Simulation summary

* Ga-doped a-Ti0.50(Si,Ge)0.50 contact on Si0.5Ge0.5 (sample 11, dopant on Si site 1 in the film, next to 2 Ge + 2 Si): DFT (r2SCAN) added volume ΔV from the dopant 3.14 Å^3, remaining energy difference once the dopant is removed -5e-05 eV, residual volume change after dopant removal (absolute value) 0.24 Å^3
* O on Cu(111) exposed to 1000 L O2 at 250 K: the mean of r²SCAN and BEEF-vdW (remark: a bulk oxide is more stable; a saddle wasn't confirmed) differential adsorption energy of atomic oxygen at the coverage reached -1.55 eV, average adsorption energy per O atom -1.61 eV
* Si hopping along B(for Si⁰)-Si²⁺-O at a Si(110)/SiO2 interface, model D (entry 25: Si-Si 2.35 Å, Si-O-Si 134°): HSE06 (VASP, on relaxed structures, mesh: 1, relaxer: hse06) reaction energy of the hop 1.45 eV
* germanium migrating along Si⁰-Si²⁺-O (entry 40, with 2.34 Å Si-Si bond and 140° Si-O-Si angle) at the model D interface between (110) silicon and SiO2 at a strain of -0.1%: HSE06 (CP2K, on a learned potential's structure, mesh: 2) E_f (relative to the atom in c-Si) 2.01 eV